According to r²SCAN, NaIBr2 (P63/mmc) has an a-axis lattice constant of 4.561 Å and a c-axis lattice parameter of 16.60 Å.
According to PBEsol, TaNb3Pt12 (Fmm2) has a density of states within about 0.4 eV of the Fermi energy of 0.581 states/eV per atom and a ΔH_mix relative to TaPt₃ (Pmmn) and NbPt₃ (Pmmn) of -0.211 meV/atom.